Simulation summary

crystal & space group & case & functional & remark & result \\
\hline
Zn15Os8Eu6 & No. 225 & - & PBE+U & - & lattice parameter along the a axis 12.94 Å \\
Sn3Se2Te & P-3m1 & - & r²SCAN & - & lattice parameter along the a axis 4.342 Å; unit cell dimension c 10.60 Å; mass density 6.154 g cm⁻³; average nearest-neighbor distance 3.045 Å \\
Ga3PAs2 & No. 8 & chemically ordered, Cm & r²SCAN & - & lattice parameter along the a axis 6.849 Å; lattice constant b 11.86 Å; unit cell dimension c 6.850 Å; mass density 4.937 g cm⁻³; average nearest-neighbor distance 2.398 Å; angle β between the conventional lattice vectors a and c 109.5 ° \\
LiNbS3 & R3c & - & GGA-PBE & - & lattice parameter along the a axis 6.319 Å; unit cell dimension c 17.02 Å; mass density 3.319 g cm⁻³; average nearest-neighbor distance 2.362 Å \\
Pt2SSe2Te & Pm & -1.2% biaxial strain in the (100) plane & PBE+D3(BJ) & - & lattice parameter along the a axis 5.017 Å; lattice constant b 3.746 Å; unit cell dimension c 6.480 Å; mass density 9.652 g cm⁻³; average nearest-neighbor distance 2.482 Å; shortest bond length from Pt to its first coordination sphere 2.384 Å \\
ScYB2O6 & No. 148 & +1% isotropic strain within the (0001) plane & GGA-PBE & - & lattice parameter along the a axis 4.942 Å; unit cell dimension c 15.89 Å; mass density 3.728 g cm⁻³; average nearest-neighbor distance 1.558 Å; shortest bond length from Sc to its first coordination sphere 2.143 Å; largest Sc–ligand distance in the first coordination shell 2.143 Å \\
Zr2HfCN2 & No. 12 & +1% isotropic strain within the (001) plane & GGA-PBEsol & - & lattice parameter along the a axis 16.96 Å; lattice constant b 3.268 Å; unit cell dimension c 5.581 Å; mass density 9.148 g cm⁻³; average nearest-neighbor distance 2.274 Å; shortest bond length from Hf to its first coordination sphere 2.252 Å \\
ZnMgO2 & No. 8 & uniaxial [100] strain of -3% & GGA-PBEsol & - & lattice parameter along the a axis 11.36 Å; lattice constant b 3.308 Å; unit cell dimension c 5.623 Å; mass density 4.310 g cm⁻³; average nearest-neighbor distance 1.963 Å; shortest bond length from O to its first coordination sphere 1.957 Å \\
YMnNi2Pb2 & Amm2 & - & GGA-PBE & - & lattice parameter along the a axis 4.281 Å; lattice constant b 16.84 Å; unit cell dimension c 9.746 Å \\
SnGe4Si7 & No. 8 & - & r²SCAN & - & lattice parameter along the a axis 20.59 Å; lattice constant b 3.960 Å; unit cell dimension c 6.871 Å; mass density 3.809 g cm⁻³; average nearest-neighbor distance 2.390 Å; angle β between the conventional lattice vectors a and c 109.5 ° \\
Mn2Cs4O5 & No. 8 & - & PBE+U & - & lattice parameter along the a axis 11.74 Å; lattice constant b 6.917 Å; unit cell dimension c 8.471 Å; angle β between the conventional lattice vectors a and c 100.3 ° \\
HgCdSeTe & No. 25 & -2% isotropic strain within the (001) plane & GGA-PBE & - & lattice parameter along the a axis 4.457 Å; lattice constant b 4.464 Å; unit cell dimension c 6.579 Å; mass density 6.591 g cm⁻³; average nearest-neighbor distance 2.736 Å; shortest bond length from Te to its first coordination sphere 2.827 Å \\
MnCo3SiO7 & No. 173 & - & PBE+U & - & lattice parameter along the a axis 7.825 Å; unit cell dimension c 4.847 Å \\
Ti2NiMnO6 & No. 146 & - & GGA-PBEsol & not the ground state & lattice parameter along the a axis 5.040 Å; unit cell dimension c 13.84 Å; mass density 4.996 g cm⁻³; average nearest-neighbor distance 1.914 Å \\
RuMoWTa & No. 216 & - & GGA-PBEsol & - & lattice parameter along the a axis 6.274 Å; mass density 15.11 g cm⁻³; average nearest-neighbor distance 2.717 Å; shortest bond length from Ta to its first coordination sphere 2.717 Å; largest Ta–ligand distance in the first coordination shell 2.717 Å \\
ZnCd3Se4 & No. 6 & pressurized to 2 GPa & GGA-PBEsol & - & lattice parameter along the a axis 6.845 Å; lattice constant b 4.159 Å; unit cell dimension c 7.248 Å; mass density 5.782 g cm⁻³; average nearest-neighbor distance 2.513 Å; shortest bond length from Zn to its first coordination sphere 2.424 Å \\